Simulation summary

compound; space group; case; method; result
GeSiO4; C2221; -0.5% biaxial strain in the (010) plane; GGA-PBEsol; lowest optical phonon at the zone centre (negative if imaginary) 60.50 cm⁻¹
ordered AlTe0.25Se0.5S0.25; P3m1; -; PBE+D3(BJ); lowest optical phonon at the zone centre (negative if imaginary) 22.74 cm⁻¹
In3P2As; Imm2; -; GGA-PBEsol; lowest optical phonon at the zone centre (negative if imaginary) 56.07 cm⁻¹
ordered SrZr0.5Ti0.5O3; Fm-3m; -; GGA-PBEsol; "lowest optical phonon at the zone centre (negative if imaginary) -143.4 cm⁻¹; mean electronic relative permittivity 5.350; long-wavelength refractive index (mean over directions) 2.313; birefringence (extraordinary less ordinary index) 0.000"
CsCuH2O2; C2; -; GGA-PBEsol; lowest optical phonon at the zone centre (negative if imaginary) -124.7 cm⁻¹
CdI2-type MgBr2; -; -; PBE+D4; "lowest optical phonon at the zone centre (negative if imaginary) 93.19 cm⁻¹; mean electronic relative permittivity 3.393; long-wavelength refractive index (mean over directions) 1.842; birefringence (extraordinary less ordinary index) -0.100"
rutile GeO2; -; (001) plane strained biaxially by +0.8%; rigid-ion Morse (force field); lowest optical phonon at the zone centre (negative if imaginary) 218.6 cm⁻¹
PtAgRh3; R3m; -; PET-OMAD-S (machine-learned potential); lowest optical phonon at the zone centre (negative if imaginary) 64.92 cm⁻¹
CoAl3; Pm-3m; -1.5% strain applied along the [111] axis; GGA-PBEsol; lowest optical phonon at the zone centre (negative if imaginary) 146.5 cm⁻¹
Mg2PBr; R-3m; -; MACE-MPA-0 (machine-learned potential); lowest optical phonon at the zone centre (negative if imaginary) -44.28 cm⁻¹
SnSSe; P2/m; -; PBE+D3; lowest optical phonon at the zone centre (negative if imaginary) 65.11 cm⁻¹
ordered Hf0.5Zr0.5SiO4; I-4m2; +3% equibiaxial strain in (001), other strain components zero; LDA; lowest optical phonon at the zone centre (negative if imaginary) 167.3 cm⁻¹
Al4P2AsSb; P-42m; -3.6% uniaxial strain along [110]; MACE-MPA-0 (machine-learned potential); lowest optical phonon at the zone centre (negative if imaginary) 85.83 cm⁻¹
B6N5P; P-6m2; -; GFN1-xTB (tight binding); lowest optical phonon at the zone centre (negative if imaginary) -876.6 cm⁻¹
ordered Hf1.5Zr0.5N; Amm2; -; PET-OMat-S (machine-learned potential); lowest optical phonon at the zone centre (negative if imaginary) 45.19 cm⁻¹
Se; P3121; +2% biaxial strain in the (0001) plane, other dimensions held; PBE+D3(BJ); lowest optical phonon at the zone centre (negative if imaginary) 117.6 cm⁻¹